Calculated properties

1. NaNiF3 (R3c): r²SCAN+U net magnetic moment 0.00 μB per atom [experiment: NaNiF3 (phase not stated): saturation moment per atom 0.0118 μB (in a saturating field, 77 K, weak ferromagnetic moment of canted antiferromagnet)]